Simulation summary

Calculations on Zn₄SSe₂Te (space group Pmm2, orthorhombic) (uniaxially strained by -2% along [100]) with PBEsol yield a V/N of 22.6 Å3/atom.
Calculations on CdMg₄O₅ (space group Immm, orthorhombic) (at 8 GPa) with mBJ yield a theoretical smallest valence-to-conduction band gap at the same k-point of 4.966 eV.
With r2SCAN, we obtain for C14 Laves phase Fe₂Ti (space group P6₃/mmc, hexagonal) (remark: doubtful) a theoretical E_gap of 0.00 eV.
Calculations on As (space group Pm-3m) with PBE+rVV10L yield a C44 of 23.35 GPa, a ν_VRH of 0.298, a longitudinal sound velocity v_l (polycrystalline) of 4.688 km/s, a transverse elastic wave velocity in the polycrystal of 2.515 km/s and an elastic-constant Debye temperature T_D of 307.3 K. Experimentally, As (rhombohedral, R-3m) has a Debye temperature of 275 K (298 K, calorimetric).